WSTe (space group P6$_{3}$mc); MACE-MPA-0+D3(BJ) (machine-learned potential); cell volume per atom: 21.2 Å^3/atom
hexagonal La$_{2}$O$_{3}$ (space group P$\bar{3}$m1), (001) face, 12.1 Å film; HSE; calculated band gap: 5.34 eV; vs experiment: bulk La2O3 (P-3m1): band gap = 6.0 eV (approximate)
ordered In$_{0.6}$Ga$_{0.4}$Sb$_{0.4}$As$_{0.6}$ (space group Cm); PBE0; calculated largest gap near E$_{F}$: 0.727 eV; calculated highest occupied to lowest unoccupied eigenvalue gap: 0.727 eV
wurtzite InAs (space group P6$_{3}$mc), (10$\bar{1}$0) face, 11.3 Å film; RPBE (remark: doubtful: it includes the strain energy of another functional's geometry); surface energy per unit area: 0.34 J m-2; vs experiment: InAs (F-43m): surface energy = 0.43 J/m² (single crystal, (110) face, indentation)
YAlO$_{3}$ (space group R32), neutral yttrium vacancy defect, 40-atom cell; optB88-vdW; net spin magnetic moment per cell: 2.999 μB; highest spin magnetic moment among all atomic sites: 0.355 μB
La$_{2}$H$_{5}$ (space group I4$_{1}$/amd); LDA; density of states within about 0.4 eV of the Fermi energy: 0.181 states/eV per atom
hcp Pd (space group P63/mmc), (10-10) surface, 9.4 Å film; GGA-PBEsol; work function Φ: 5.28 eV; vs experiment: Pd (Fm-3m): work function = 5.12 eV (given as minus the chemical potential of the bulk metal)
SnZr3O4F6 (space group Fm-3m); GGA-PBE; CBM effective mass: 1.04 m_0
HfMoN2 (space group P-6m2), (11-20) surface, 8.9 Å film; GGA-PBEsol; work function Φ: 3.96 eV
InGaAsSb (space group Pmm2), (010) surface, 11.0 Å film; GGA-PBE; conduction band minimum below the vacuum level: 4.20 eV
Ga$_{2}$CO (space group R3m); GGA-PBE (remark: doubtful: it includes the strain energy of another functional's geometry); ΔH$_{f}$: -0.44 eV/atom
VSi$_{3}$C$_{4}$ (space group P3m1), neutral silicon vacancy defect (site 2 of 3), 32-atom cell, from the pure elements; GGA-PBEsol (remark: doubtful: it includes the strain energy of another functional's geometry); formation energy E$_{f}$: 6.18 eV
ordered HfSi$_{0.5}$Ge$_{0.5}$O$_{4}$ (space group Immm); GGA-PBE; average distance between Ge and its 6 nearest neighbours: 1.960 Å
TaNbO$_{5}$ (space group P2/m); MACE-MPA-0 (machine-learned potential) (remark: doubtful: it relaxed to a cell whose proportions differ from the given one's by over 8%); cell volume per atom: 17.5 Å^3/atom
Sb$_{2}$SeTe$_{2}$, nitrogen replacing selenium (6-fold site) in a sheet, 1 in 4; LDA; length of lattice vector a: 4.035 Å; unit cell dimension b: 7.223 Å; thickness between the outermost atoms: 7.308 Å; average distance from the dopant site to its 6 nearest neighbors: 2.823 Å; change in the in-plane area per atom: -1.258 %
WMoS2Te2 (space group Cm), Al substituting for Mo, 1 in 6; LDA (remark: doubtful: it includes the strain energy of another functional's geometry); substitutional energy: 2.55 eV